At the mBEEF level, monoclinic In2GeBi2 (space group C2/m, No. 12) (on the lattice of In2SnBi2) (remark: doubtful) shows a D(E) averaged from about 0.2 eV below to about 0.2 eV above EF of 0.372 states/eV per atom.